| Formula | Symmetry | System | Method | Result |
|---|---|---|---|---|
| orthorhombic YHf2P3 | Immm | - | DFT-r2SCAN | ε2 at 0.5 eV excluding the intraband (Drude) term 28; ε2 at 0.75 eV excluding the intraband (Drude) term 30; ε2 at 1 eV excluding the intraband (Drude) term 11; ε2 at 1.25 eV excluding the intraband (Drude) term 6.4; ε2 at 1.5 eV excluding the intraband (Drude) term 5.6; ε2 at 2 eV excluding the intraband (Drude) term 6.0 |
| monoclinic In3Sn2GeTe6 | C2/m | 119Sn Mössbauer effect | r2SCAN+rVV10 | Sn isomer shift relative to CaSnO3 or SnO2 3.30 mm/s; quadrupole splitting (QS) at the Sn site 0.05 mm/s |
| orthorhombic YHf4N6 | Cmcm | - | DFT-r2SCAN | avg. Bader vol. (Y) 12.6 Å3; avg. Bader vol. (Hf) 10.7 Å3; avg. Bader vol. (N) 13.5 Å3 |
| orthorhombic Ba6Sr2Ir | Immm | - | DFT-r2SCAN | calculated SOC-corrected band gap 0.00 eV |